We ran r2SCAN on CoFeTa4 (space group I422) and found that its volume is 15.4 Å3/atom.